First-principles data

Calculations on tetragonal triuranium silicide with PBEsol+SOC yield a density of states N(E) averaged over approximately E_F ± 0.2 eV of 2.276 states/eV per atom.
With PBEsol, we obtain for the (110) surface of RbUAuSe3 (Cmcm) (7.9 Å film) a density of states N(E) averaged over approximately E_F ± 0.2 eV of 0.947 states/eV per atom, a spin polarisation of the electronic states near the Fermi level of 100 % and a largest atomic spin magnetic moment of 1.865 Bohr magnetons.
With HLE17, we obtain for the Ir₂CuAl₄(101̄1) surface (R3̄m, No. 166) (d_slab = 10.8 Å) a density of states N(E) averaged over approximately E_F ± 0.2 eV of 0.368 states/eV per atom.
With HSE06, we obtain for Co2PdNi (P-6m2) a density of states N(E) averaged over approximately E_F ± 0.2 eV of 0.625 states/eV per atom, a spin polarisation of the electronic states near the Fermi level of -64.36 % and a largest atomic spin magnetic moment of 2.131 Bohr magnetons.